GAM run on (100) WRuNi2 surface [No. 119], film thickness 7.4 Å finished: work function = 4.50 eV
BLYP run on Ti3W2Zn, (110)-cut slab, ≈9 Å thick, Ti → Hf substitution at the outermost Ti sites finished: work function = 3.56 eV
PBEsol run on Ag3Al [P-6m2], (11-20) surface, 7.2 Å film finished: work function = 4.38 eV
HSE06 run on (110) RuPdGa2 surface [No. 225], film thickness 6.4 Å finished: work function = 4.72 eV